DFT results

TlHSe (P-1); LDA (remark: doubtful: it relaxed to a cell whose proportions differ from the given one's by over 8%; without LO-TO splitting); top zone-centre optical mode 4218 cm^-1
TiAu4 (I4/m), +2.4% biaxial strain in the (110) plane; EAM (force field); cell volume per atom 17.6 Å³ per atom
La4AsTe3 (Cmmm); PET-OMAD-S (machine-learned potential); compression modulus 59 GPa
NaLuTe2 (R-3m); PBEsol; E_form -1.24 eV/atom